Simulation summary

crystal  symmetry  case  theory  result
calcium magnesium germanide (Ca3Mg4Ge4)  #12  neutral V_Ca (13-fold site), 33-atom cell  HSEsol  average DOS within approximately ±0.4 eV of the Fermi level 0.149 states/eV per atom
calcium yttrium hafnium arsenide (Ca3YHf2As6)  #12  neutral V_Hf, 36-atom cell  r2SCAN+D3(BJ)+SOC  average DOS within approximately ±0.4 eV of the Fermi level 0.441 states/eV per atom
A15 Mo3Sn  Pm-3n  Lu substituting for Mo, 1 in 24  r2SCAN  average DOS within approximately ±0.4 eV of the Fermi level 0.534 states/eV per atom
FePdTe4  P2/m  -  r2SCAN  average DOS within approximately ±0.4 eV of the Fermi level 0.492 states/eV per atom; spin polarization near EF -21.34 %; maximum local spin moment 1.424 μ_B
Pt3PdNi7  P1  neutral Ni-on-Pt antisite (site 1 of 3), 33-atom cell  PBEsol  average DOS within approximately ±0.4 eV of the Fermi level 1.481 states/eV per atom; spin polarization near EF -54.82 %; net μ_spin per cell 18.72 μ_B; maximum local spin moment 0.759 μ_B
intermetallic TiTaRu6  #123  neutral C_i, 32-atom cell  r2SCAN+SOC  average DOS within approximately ±0.4 eV of the Fermi level 0.962 states/eV per atom
yttrium vanadium oxide (Y6VO12)  #148  -  r2SCAN  average DOS within approximately ±0.4 eV of the Fermi level 0.385 states/eV per atom; spin polarization near EF -37.89 %; maximum local spin moment 0.158 μ_B
titanium manganese telluride (Ti2MnTe6)  -  As_Te (next to 2 Mn and 1 Ti) in a sheet, 1 in 18  HISS  average DOS within approximately ±0.4 eV of the Fermi level 0.178 states/eV per atom; maximum local spin moment 4.325 μ_B